DFT results

Task: estimate the DFT-HSE06 result for the (Hᵢ–Ag_{Si}) defect complex in Si (silicon) (charge +1, spin 1/2, about C1 symmetry, nucleus: Ag with 1 H at 1.77 Å and 4 Si at 2.40 to 2.77 Å, part of the defect, 2.52 Å from the atom with the most spin) (remark: transition-metal guests' couplings missed their lab check).
Answer: ¹⁰⁷Ag HFC tensor eigenvalue with the smallest absolute value -23.7 MHz, intermediate-magnitude principal value of the ¹⁰⁷Ag hyperfine tensor 24.9 MHz, principal ¹⁰⁷Ag hyperfine coupling constant of largest magnitude 31.5 MHz and core-polarization part of the isotropic ¹⁰⁷Ag hyperfine coupling 1.45 MHz